{"compound": "HfZrGe2O8", "space_group": "Immm, no. 71", "system": "at 5 GPa", "method": "DFT-HSE06", "lowest optical phonon frequency at Γ (imaginary shown as negative) [cm^-1]": -37.55}